First-principles data

Formula	System	Functional	Remark	Energy change from isolated reactants to adsorbed products, surface annealed [eV]
bare Pnma-NiSi(010) (b < a, c)	reaction SiMe3(NMe2) → C5H14NSi* + H* (by C-H scission; SiMe3(NMe2) = (dimethylamino)trimethylsilane), cell footprint 1.13 nm²	optB88-vdW//r2SCAN+rVV10	not checked against measurements; the slab has a lower form	-0.81